BEEF-vdW run on (110)-oriented HfZr3CN3 surface (P4mm), film thickness 11.4 Å finished: work function = 2.75 eV
DFT-HSE06 run on (110)-oriented YRhPdIn surface (F-43m), film thickness 4.7 Å (remark: doubtful) finished: work function = 3.45 eV
HSE12s run on Mg2Au3Bi (P4/mmm), (110) surface, 7.1 Å film (remark: doubtful) finished: work function = 4.09 eV
r²SCAN+D3(BJ) run on (100)-oriented LaAgSb2 surface (P4/nmm), film thickness 8.8 Å (remark: doubtful) finished: work function = 3.85 eV
DFT-HSE06 run on Au2Cu8Ge, (100) film, about 13 Å thick (on the ordered crystal's own axes) finished: work function = 4.72 eV
DFT-HSE06 run on φ-AgIn2 (I4/mcm), (100) surface, 6.8 Å film finished: work function = 4.08 eV
DFT-r2SCAN run on Nb4WSi3 (I4/mcm), (101) surface, 11.2 Å film finished: work function = 4.04 eV
r²SCAN+D3(BJ) run on (010)-oriented gallium surface (Cmcm), film thickness 16.0 Å finished: work function = 4.49 eV [experiment: Ga (phase not stated): work function 4.2 eV (polycrystal or average over low-index faces)]
r²SCAN+SOC run on In3Se4, neutral Se monovacancy (V_Se) (6-fold site) in a sheet, 28 atoms per supercell (remark: doubtful) finished: work function = 5.09 eV
optB88-vdW run on (010)-oriented Sc2Pt4AlGe surface (Amm2), film thickness 7.0 Å finished: work function = 3.78 eV
TM run on (110)-oriented TiCrIrZn surface (F-43m), film thickness 10.7 Å finished: work function = 4.68 eV
DFT-HSE06 run on (110)-oriented ordered Ga0.7Al0.3 surface (C2/m), film thickness 11.5 Å finished: work function = 4.24 eV
r²SCAN+SOC run on (101)-oriented Pt5Zn surface (P4/mmm), film thickness 10.7 Å finished: work function = 5.05 eV
DFT (LDA) run on (110)-oriented L21 TiFe2Si surface, film thickness 8.0 Å finished: work function = 4.69 eV
DFT-PBEsol run on (100)-oriented Ti2In5 surface (P4/mbm), film thickness 14.9 Å finished: work function = 3.87 eV
DFT-r2SCAN run on YNi4P2 (P42/mnm), (001) surface, 7.1 Å film finished: work function = 4.21 eV